Within PBEsol ΔSCF on r²SCAN+rVV10 geometries, a surface Ga atom (bonded to 3 O, and to Br of the adsorbate; 0.1 Å below the adsorbate-free surface's top heavy atom; Ga-O 1.76 to 1.87 Å, Ga-adsorbate Br 2.57 Å) beside reacted HBr (split into Br (on Ga) and H (on O)) on clean β-Ga₂O₃(010) surface (at a coverage of 0.73/nm²) (remark: its lab check passed, but had no case like this; the surface is metastable, as it has a lower form; other products may be lower) is found to have a core-level Ga 2p3/2 binding-energy shift (relative to the substrate's own line) of 0.18 eV.
Within r²SCAN ΔSCF on r²SCAN+rVV10 geometries, a surface Ga atom (bonded to 3 N, and to C of the adsorbate; 1.7 Å below the adsorbate-free surface's top heavy atom) beside reacted CO (turned into CH2NO (with NH2 from the slab, on Ga)) on (101̄0) surface of GaN with one NH₂ group bound to each outermost gallium atom and one hydrogen atom to each outermost nitrogen atom (at a coverage of 1.01/nm²) (remark: its lab check passed, but had no case like this; other products may be lower) is found to have a core-level Ga 2p3/2 binding-energy shift (relative to the substrate's own line) of 0.09 eV, an initial-state part of the Ga 2p3/2 shift (relative to the substrate's own line) of 0.06 eV and a final-state (screening) part of the Ga 2p3/2 shift (relative to the substrate's own line) of 0.03 eV.